Simulation summary

Compound; Symmetry; Functional; Remark; Enthalpy of formation [eV per atom]
tetragonal ILaO4P2; P4/mmm, No. 123; r2SCAN meta-GGA; -; -1.48
tetragonal ordered Ta2Ge0.5Si0.5; I422, No. 97; HSE06 hybrid DFT; doubtful: it includes the strain energy of another functional's geometry; -0.53
monoclinic AsBi2Ga5P2; C2, No. 5; r2SCAN meta-GGA; -; -0.25
triclinic AsB2Cs6P3; P1, No. 1; MACE-MPA-0 (machine-learned potential); -; -0.41
tetragonal Rh2TaZn; I4/mmm, No. 139; DFT-LDA; doubtful: it includes the strain energy of another functional's geometry; -0.59
orthorhombic O5RbSr2Ta; Immm, No. 71; optB88-vdW; -; -3.25
rhombohedral ordered ZnS0.4Se0.4Te0.2; R3m, No. 160; HSE06 hybrid DFT; -; -0.82
monoclinic ordered Al0.5Sc0.5N; C2/m, No. 12; r2SCAN meta-GGA; -; -1.67